monoclinic ZrHfSrBaO$_{6}$ in P2$_{1}$, no. 4
functional: r2SCAN
mean vibrational wavenumber of the Ba sublattice: 108 cm⁻¹
mean vibrational wavenumber of the Sr sublattice: 110 cm⁻¹
mean vibrational wavenumber of the Hf sublattice: 165 cm⁻¹
mean vibrational wavenumber of the Zr sublattice: 236 cm⁻¹
mean vibrational wavenumber of the O sublattice: 376 cm⁻¹

Ga2S3 in Imm2, at 300 K
functional: r2SCAN
ω at 50% κ$_{ph}$ accumulation (100 nm grains): 75 cm⁻¹
ω at 90% κ$_{ph}$ accumulation (100 nm grains): 136 cm⁻¹

triclinic PdSe$_{6}$Br$_{2}$ in P$\bar{1}$, no. 2, T = 300 K
functional: r²SCAN+rVV10
ω at 50% κ$_{ph}$ accumulation (100 nm grains): 35 cm⁻¹
ω at 90% κ$_{ph}$ accumulation (100 nm grains): 102 cm⁻¹

NaLi2Sb in Fm-3m
functional: r2SCAN
pressure coefficient of the highest-frequency mode: 12.1 cm-1/GPa
Grüneisen parameter of the highest-frequency mode: 1.25
γ$_{min}$ for phonon modes with ω ≥ 50 cm-1: 1.25
elastic bulk modulus: 31 GPa

chalcopyrite CdSiP$_{2}$, conduction-band electrons
functional: PBEsol on HSE06 bands + SOC
ħω_max: 62 meV

orthorhombic MgGeN2 in Pna21
functional: r2SCAN
average on-site IFC (Mg): 181 N/m
average on-site IFC (Ge): 448 N/m
average on-site IFC (N): 305 N/m

orthorhombic Nb$_{2}$Ca$_{2}$O$_{7}$ in Cmc2$_{1}$, no. 36
functional: r2SCAN
Raman shift Δν̃ of the most intense peak: 226 cm⁻¹
percentage contribution of the strongest mode to the total integrated Raman intensity: 11
Raman scattering efficiency of the most intense mode: 210 ×10⁻⁹ per cm per sr
differential Raman cross section per unit volume summed over all lines: 2000 ×10⁻⁹ per cm per sr
isotropic average of the electronic dielectric tensor: 4.38

YAgSb2 in P4/nmm
functional: PBEsol + SOC
temperature coefficient of resistivity at 300 K: 0.35 % per K
ρ(77 K): 4.2 μΩ cm
ρ$_{wire}$ (8 nm, 300 K, best of three axes): 42 μΩ cm
current-weighted carrier mean free path ℓ (300 K): 11 nm
Drude scattering time τ at 300 K: 11 fs
electronic thermal conductivity from the Wiedemann–Franz law at 300 K: 32 W/m·K

tetragonal InMg$_{2}$CuS$_{4}$ in I$\bar{4}$2m, no. 121
functional: r²SCAN + SOC
undoped electrical conductivity over relaxation time at 900 K: 0.0014 ×10¹⁸ per Ω m s

monoclinic MgAsS$_{3}$ in C2/m, no. 12
functional: r²SCAN+rVV10
root-mean-square displacement of Mg along one axis at 0 K: 0.062 Å
root-mean-square displacement of As along one axis at 0 K: 0.040 Å
root-mean-square displacement of S along one axis at 0 K: 0.054 Å

monoclinic InBiS$_{2}$ in C2/m, no. 12
functional: HSE06 + SOC
carrier concentration n = p in the undoped material at 300 K: 9.4e+19 per cm³
carrier concentration n = p in the undoped material at 600 K: 1.1e+20 per cm³
carrier concentration n = p in the undoped material at 900 K: 1.4e+20 per cm³

cubic SnIrMnTi in F$\bar{4}$3m, no. 216, T = 600 K
functional: r2SCAN
cubic anharmonicity of the forces at classical thermal amplitudes as a percentage of the harmonic term: 27
4ph percentage of the scattering rate of heat-carrying modes: 15
off-diagonal contribution to lattice thermal conductivity in percent: 16